Calculated properties

| crystal | functional | remark | result |
|---|---|---|---|
| diffusion of the pair of substitutional Cu and a vacancy on Ta sites along the (10-12) twin boundary in WC-type TaN | RPBE | not checked against measurements; the defect probably lies lower away from the boundary; not relaxed in its magnetic state | migration barrier along the easiest direction, referenced to bulk 0.37 eV; migration barrier in the easiest direction minus the bulk's, plus the segregation energy -0.87 eV |
| diffusion of the Co vacancy along the Σ5 (310)[001] symmetric tilt grain boundary in fluorite CoSi2 | r²SCAN | not checked against measurements | migration barrier along the easiest direction, referenced to bulk -0.02 eV |
| diffusion of the pair of substitutional S and a vacancy on Al sites along the Σ3 (111)[1-10] symmetric tilt grain boundary in CsCl-type RuAl | RPBE | not checked against measurements; a path might leave an antisite behind; the defect's lowest form includes an antisite, and might come apart; not relaxed in its magnetic state; a lower path may exist | migration barrier along the easiest direction, referenced to bulk -1.07 eV; migration barrier in the easiest direction minus the bulk's, plus the segregation energy -2.62 eV |
| diffusion of the pair of substitutional P and a vacancy on Ni sites along the (110) twin boundary in MnP-type NiSi | r²SCAN | not checked against measurements; a path might leave an antisite behind; the defect's lowest form includes an antisite, and might come apart | migration barrier along the easiest direction, referenced to bulk -0.26 eV; migration barrier in the easiest direction minus the bulk's, plus the segregation energy -1.13 eV |